First-principles data

Q: What does r2SCAN+rVV10 give for SnCu2SeS2 (space group Cc)?
A: The formation energy per atom is -0.4 eV per atom.

Task: estimate the optB86b-vdW result for defect chalcopyrite mercury gallium selenide.
Answer: formation energy per atom -0.5 eV per atom

Q: What does r²SCAN give for TaGdSi (space group P4/nmm)?
A: The formation energy per atom is -0.7 eV per atom.

Q: What does r2SCAN+rVV10 give for Sc5SiTe5 (space group C2/m)?
A: The formation energy per atom is -1.3 eV per atom.

Q: What does HSEsol give for In2Ca3O6 (space group Pmc21)?
A: The formation energy per atom is -2.5 eV per atom.

Task: estimate the r2SCAN+rVV10 result for GeNbTe6 (space group P-1).
Answer: formation energy per atom -0.2 eV per atom

Q: What does r²SCAN give for Sc2LaSi4 (space group Immm)?
A: The formation energy per atom is -0.8 eV per atom.

Q: What does r2SCAN+U give for KFeF3 (space group Cmmm)?
A: The formation energy per atom is -2.8 eV per atom.

Task: estimate the r2SCAN+rVV10 result for MoMg3O6 (space group R3).
Answer: formation energy per atom -2.7 eV per atom

Task: estimate the r²SCAN result for Fe5Sr5O14 (space group C2/m).
Answer: formation energy per atom -2.3 eV per atom

Task: estimate the r²SCAN result for Ru4CaB4 (space group P42/n).
Answer: formation energy per atom -0.4 eV per atom

Task: estimate the r2SCAN+U result for kanonaite (AlMnSiO5).
Answer: formation energy per atom -2.9 eV per atom

Q: What does HSE give for cubic boron arsenide?
A: The formation energy per atom is -0.1 eV per atom.

Task: estimate the HSE06+D3 result for Au2SnSe2S (space group Cmc21).
Answer: formation energy per atom -0.1 eV per atom

Q: What does r²SCAN give for hollandite V4KO8?
A: The formation energy per atom is -2.6 eV per atom.

Q: What does r²SCAN give for Re7B3 (space group P63mc)?
A: The formation energy per atom is -0.2 eV per atom.

Task: estimate the r2SCAN+rVV10 result for Cu5S4 (space group P3m1).
Answer: formation energy per atom -0.2 eV per atom

Task: estimate the r²SCAN result for Nb3Ta2C4 (space group C2/m).
Answer: formation energy per atom -0.7 eV per atom

Q: What does r²SCAN give for AuCuZr (space group I4mm)?
A: The formation energy per atom is -0.4 eV per atom.

Task: estimate the r²SCAN result for BaMn2O3 (space group Immm).
Answer: formation energy per atom -2.2 eV per atom

Task: estimate the HSE result for orthorhombic TiY2O5 (space group Pnma).
Answer: formation energy per atom -3.6 eV per atom

Task: estimate the r²SCAN result for Mn5SiB2 (space group I4/mcm).
Answer: formation energy per atom -0.3 eV per atom

Task: estimate the r²SCAN result for Cd5Sr6 (space group Immm).
Answer: formation energy per atom -0.3 eV per atom

Task: estimate the r2SCAN+rVV10 result for GeI2F2 (space group C2/c).
Answer: formation energy per atom -1.4 eV per atom